DFT results

Sc₂PbSnO₆ in R3; MACE-MPA-0 (machine-learned potential); lowest optical phonon at the zone centre (negative if imaginary) 80.98 cm⁻¹
W₂MoS₆, atomically thin sheet, +4.8% uniaxial strain along a shortest lattice vector, other dimensions held; DFT-PBEsol; calculated smallest direct gap 1.546 eV
cadmium monosulfide in P6₃mc; HSE06@PBE; calculated smallest direct gap 1.924 eV [measured: CdS (zincblende, F-43m): band gap = 2.53 eV]
trigermanium tetranitride in I-43d, +0.75% biaxial strain in the (111) plane; PBE0@PBE; calculated smallest direct gap 3.933 eV
MoCSi in I4mm, -0.8% biaxial strain in the (001) plane; DFT-PBEsol; lattice constant a 2.853 Å; lattice constant c 8.304 Å; density 6.684 g/cm³; mean distance to the nearest neighbour 2.264 Å; shortest distance from C to its first shell of neighbours 2.172 Å; longest distance from C to its first shell of neighbours 2.172 Å
LiVSe₂ in R-3m; DFT-PBEsol; volume 18 Å³ per atom
Sr₂HfZrO₆ in Amm2; rVV10; mean electron effective mass 0.59 electron masses
SnMoSe4 in P2/m; DFT (LDA); lowest optical phonon at the zone centre (negative if imaginary) 18.40 cm⁻¹
MgMnO3 in I4/mcm; DFT-PBE; formation energy -1.9 eV per atom
rutile (titanium(IV) oxide), +3% biaxial strain in the (100) plane, other dimensions held; DFT-r2SCAN; calculated smallest direct gap 2.129 eV [measured: unstrained TiO2 (rutile, P42/mnm): smallest direct gap = 3.2 eV]
trigonal tellurium; PBE+D3(BJ) (remark: doubtful); mean distance to the nearest neighbour 2.915 Å; shortest distance from Te to its first shell of neighbours 2.915 Å; longest distance from Te to its first shell of neighbours 2.915 Å
B2 ruthenium monosilicide, +2% biaxial strain in the (001) plane, other dimensions held; PET-OMat-S (machine-learned potential) (remark: without LO-TO splitting); highest zone-center phonon frequency 196 cm⁻¹
BiAsCr₂O₆ in R3; DFT-r2SCAN; net magnetic moment 0.6 μB per atom
ScGe₂SbTe₅ in P3m1; PBE0; calculated smallest direct gap 1.306 eV
WVS₂Se₂ in P3m1; DFT-HSE06; net magnetic moment 0.2 μB per atom
CuGaAl in Fmmm, +1.5% biaxial strain in the (001) plane; DFT-PBEsol; volume 15 Å³ per atom